{"compound": "Sn3Pt2PdYbLa2", "space_group": "Amm2, #38", "method": "DFT (r2SCAN)", "plasma frequency [eV]": 2.00, "rms Fermi velocity [×10⁵ m/s]": 2.02, "resistivity times mean free path [×10⁻¹⁶ Ω m²]": 35.1, "lowest plasma frequency [eV]": 1.62, "highest plasma frequency [eV]": 2.43, "resistivity times mean free path along best axis [×10⁻¹⁶ Ω m²]": 25.9}
{"compound": "Mg-Mo-Ir compound MgMo4Ir5", "space_group": "P4/mmm, #123", "method": "DFT (r2SCAN)", "plasma frequency [eV]": 6.40, "rms Fermi velocity [×10⁵ m/s]": 6.77, "resistivity times mean free path [×10⁻¹⁶ Ω m²]": 8.48, "lowest plasma frequency [eV]": 4.83, "highest plasma frequency [eV]": 7.06, "resistivity times mean free path along best axis [×10⁻¹⁶ Ω m²]": 7.04}
{"compound": "lanthanum rhodium selenide (LaRh4Se8)", "space_group": "R-3m, #166", "method": "DFT (r2SCAN)", "plasma frequency [eV]": 1.32, "rms Fermi velocity [×10⁵ m/s]": 1.45, "resistivity times mean free path [×10⁻¹⁶ Ω m²]": 44.6, "lowest plasma frequency [eV]": 1.01, "highest plasma frequency [eV]": 1.44, "resistivity times mean free path along best axis [×10⁻¹⁶ Ω m²]": 38.1}
{"compound": "Sr-Ir-Pd-In compound Sr2IrPdIn4", "space_group": "Amm2, #38", "method": "DFT (r2SCAN)", "plasma frequency [eV]": 3.92, "rms Fermi velocity [×10⁵ m/s]": 5.89, "resistivity times mean free path [×10⁻¹⁶ Ω m²]": 19.5, "lowest plasma frequency [eV]": 3.27, "highest plasma frequency [eV]": 4.35, "resistivity times mean free path along best axis [×10⁻¹⁶ Ω m²]": 15.9}
{"compound": "nickel tin telluride (Ni9Sn2Te)", "space_group": "P4/mmm, #123", "method": "DFT (r2SCAN)", "plasma frequency [eV]": 2.78, "rms Fermi velocity [×10⁵ m/s]": 2.49, "resistivity times mean free path [×10⁻¹⁶ Ω m²]": 17.1, "lowest plasma frequency [eV]": 1.91, "highest plasma frequency [eV]": 3.12, "resistivity times mean free path along best axis [×10⁻¹⁶ Ω m²]": 13.4}
{"compound": "potassium cerium tin selenide (K3CeSn2Se6)", "space_group": "C2/m, #12", "method": "r2SCAN+rVV10", "plasma frequency [eV]": 1.44, "rms Fermi velocity [×10⁵ m/s]": 1.95, "resistivity times mean free path [×10⁻¹⁶ Ω m²]": 49.0, "lowest plasma frequency [eV]": 0.14, "highest plasma frequency [eV]": 1.77, "resistivity times mean free path along best axis [×10⁻¹⁶ Ω m²]": 32.4}
{"compound": "Ag-In-Bi compound AgInBi", "space_group": "F-43m, #216", "method": "r2SCAN+rVV10", "plasma frequency [eV]": 7.33, "rms Fermi velocity [×10⁵ m/s]": 10.8, "resistivity times mean free path [×10⁻¹⁶ Ω m²]": 10.4}
{"compound": "Sn3Ir2NiScLa2", "space_group": "Amm2, #38", "method": "DFT (r2SCAN)", "plasma frequency [eV]": 2.73, "rms Fermi velocity [×10⁵ m/s]": 3.68, "resistivity times mean free path [×10⁻¹⁶ Ω m²]": 26.1, "lowest plasma frequency [eV]": 2.30, "highest plasma frequency [eV]": 3.41, "resistivity times mean free path along best axis [×10⁻¹⁶ Ω m²]": 18.1}
{"compound": "cobalt manganese telluride (CoMn2Te4)", "space_group": "C2/m, #12", "method": "DFT (r2SCAN)", "plasma frequency [eV]": 3.85, "rms Fermi velocity [×10⁵ m/s]": 6.07, "resistivity times mean free path [×10⁻¹⁶ Ω m²]": 21.5, "lowest plasma frequency [eV]": 3.55, "highest plasma frequency [eV]": 4.34, "resistivity times mean free path along best axis [×10⁻¹⁶ Ω m²]": 17.9}
{"compound": "Hf6SiBi2", "space_group": "P-62m, #189", "method": "DFT (r2SCAN)", "plasma frequency [eV]": 2.01, "rms Fermi velocity [×10⁵ m/s]": 2.66, "resistivity times mean free path [×10⁻¹⁶ Ω m²]": 34.5, "lowest plasma frequency [eV]": 1.99, "highest plasma frequency [eV]": 2.04, "resistivity times mean free path along best axis [×10⁻¹⁶ Ω m²]": 34.2}
{"compound": "Ta-Fe-Ir-Ga compound TaFeIrGa", "space_group": "F-43m, #216", "method": "DFT (r2SCAN)", "plasma frequency [eV]": 3.00, "rms Fermi velocity [×10⁵ m/s]": 4.15, "resistivity times mean free path [×10⁻¹⁶ Ω m²]": 23.5}
{"compound": "lanthanum bismuth antimonide (La8Bi3Sb3)", "space_group": "C2, #5", "method": "r2SCAN+rVV10", "plasma frequency [eV]": 1.59, "rms Fermi velocity [×10⁵ m/s]": 1.73, "resistivity times mean free path [×10⁻¹⁶ Ω m²]": 37.4, "lowest plasma frequency [eV]": 1.52, "highest plasma frequency [eV]": 1.70, "resistivity times mean free path along best axis [×10⁻¹⁶ Ω m²]": 32.5}
{"compound": "Sr-Ca-Rh-In compound SrCa2RhIn", "space_group": "P4/mmm, #123", "method": "DFT (r2SCAN)", "plasma frequency [eV]": 3.36, "rms Fermi velocity [×10⁵ m/s]": 5.31, "resistivity times mean free path [×10⁻¹⁶ Ω m²]": 24.5, "lowest plasma frequency [eV]": 2.95, "highest plasma frequency [eV]": 4.07, "resistivity times mean free path along best axis [×10⁻¹⁶ Ω m²]": 16.5}
{"compound": "Ac-Ni-In compound Ac2Ni2In", "space_group": "Cmmm, #65", "method": "DFT (r2SCAN)", "plasma frequency [eV]": 3.94, "rms Fermi velocity [×10⁵ m/s]": 4.83, "resistivity times mean free path [×10⁻¹⁶ Ω m²]": 16.1, "lowest plasma frequency [eV]": 2.83, "highest plasma frequency [eV]": 4.62, "resistivity times mean free path along best axis [×10⁻¹⁶ Ω m²]": 11.7}
{"compound": "Sr-Ca-Zn compound Sr3CaZn8", "space_group": "R3m, #160", "method": "DFT (r2SCAN)", "plasma frequency [eV]": 4.96, "rms Fermi velocity [×10⁵ m/s]": 5.82, "resistivity times mean free path [×10⁻¹⁶ Ω m²]": 12.6, "lowest plasma frequency [eV]": 4.86, "highest plasma frequency [eV]": 5.01, "resistivity times mean free path along best axis [×10⁻¹⁶ Ω m²]": 12.3}
{"compound": "AgPd2Mg3Y2Gd", "space_group": "Amm2, #38", "method": "DFT (r2SCAN)", "plasma frequency [eV]": 2.62, "rms Fermi velocity [×10⁵ m/s]": 2.89, "resistivity times mean free path [×10⁻¹⁶ Ω m²]": 22.5, "lowest plasma frequency [eV]": 2.12, "highest plasma frequency [eV]": 3.31, "resistivity times mean free path along best axis [×10⁻¹⁶ Ω m²]": 14.8}
{"compound": "calcium actinium osmium oxide (CaAcOsO6)", "space_group": "P312, #149", "method": "DFT (r2SCAN)", "plasma frequency [eV]": 1.10, "rms Fermi velocity [×10⁵ m/s]": 1.15, "resistivity times mean free path [×10⁻¹⁶ Ω m²]": 51.3, "lowest plasma frequency [eV]": 0.93, "highest plasma frequency [eV]": 1.38, "resistivity times mean free path along best axis [×10⁻¹⁶ Ω m²]": 33.3}
{"compound": "AlTi2C MAX phase", "method": "DFT (r2SCAN)", "plasma frequency [eV]": 3.95, "rms Fermi velocity [×10⁵ m/s]": 5.18, "resistivity times mean free path [×10⁻¹⁶ Ω m²]": 16.7, "lowest plasma frequency [eV]": 2.23, "highest plasma frequency [eV]": 4.57, "resistivity times mean free path along best axis [×10⁻¹⁶ Ω m²]": 12.4}
{"compound": "Hf-Ti-Ir compound HfTiIr2", "space_group": "Cmcm, #63", "method": "DFT (r2SCAN)", "plasma frequency [eV]": 4.27, "rms Fermi velocity [×10⁵ m/s]": 4.34, "resistivity times mean free path [×10⁻¹⁶ Ω m²]": 12.7, "lowest plasma frequency [eV]": 3.77, "highest plasma frequency [eV]": 4.86, "resistivity times mean free path along best axis [×10⁻¹⁶ Ω m²]": 9.81}
{"compound": "La2ZnIn8", "space_group": "P4/mmm", "method": "DFT (r2SCAN)", "plasma frequency [eV]": 5.02, "rms Fermi velocity [×10⁵ m/s]": 7.73, "resistivity times mean free path [×10⁻¹⁶ Ω m²]": 16.1, "lowest plasma frequency [eV]": 4.46, "highest plasma frequency [eV]": 5.28, "resistivity times mean free path along best axis [×10⁻¹⁶ Ω m²]": 15.3}
{"compound": "V-Ni-Au compound V3NiAu", "space_group": "I4mm, #107", "method": "DFT (r2SCAN)", "plasma frequency [eV]": 2.93, "rms Fermi velocity [×10⁵ m/s]": 2.35, "resistivity times mean free path [×10⁻¹⁶ Ω m²]": 14.9, "lowest plasma frequency [eV]": 1.78, "highest plasma frequency [eV]": 3.36, "resistivity times mean free path along best axis [×10⁻¹⁶ Ω m²]": 11.6}
{"compound": "VMnRuZn", "space_group": "F-43m", "method": "DFT (r2SCAN)", "plasma frequency [eV]": 3.81, "rms Fermi velocity [×10⁵ m/s]": 3.10, "resistivity times mean free path [×10⁻¹⁶ Ω m²]": 12.1, "spin polarisation of current [%]": -36}
{"compound": "Ni2CuAl", "space_group": "Fm-3m", "method": "DFT (r2SCAN)", "plasma frequency [eV]": 6.38, "rms Fermi velocity [×10⁵ m/s]": 5.68, "resistivity times mean free path [×10⁻¹⁶ Ω m²]": 8.01, "spin polarisation of current [%]": 32}
{"compound": "SrPd3Al2", "space_group": "P6/mmm", "method": "DFT (r2SCAN)", "plasma frequency [eV]": 4.97, "rms Fermi velocity [×10⁵ m/s]": 9.16, "resistivity times mean free path [×10⁻¹⁶ Ω m²]": 20.4, "lowest plasma frequency [eV]": 2.31, "highest plasma frequency [eV]": 7.97, "resistivity times mean free path along best axis [×10⁻¹⁶ Ω m²]": 8.63}